Computed values

Within DFT-r2SCAN, the (100) surface of NaAg3HfTe4 [P-43m] (remark: may be polar) is found to have a surface energy of 0.66 J/m2.

A (001) slab of tetragonal Mg5Bi2Te2 (magnesium bismuth telluride) [P4_2/nmc] was studied in r2SCAN+rVV10 (remark: may be polar), where its surface energy equals 1.10 J/m2.

Within DFT-r2SCAN, a (001) slab of tetragonal ordered Mg0.25Cd0.25Zn0.5S [I-42m] is found to have a surface energy of 0.70 J/m2.

Within DFT-r2SCAN, a (100) slab of cubic intermetallic HfNi7 [Fm-3m] is found to have a surface energy of 2.32 J/m2.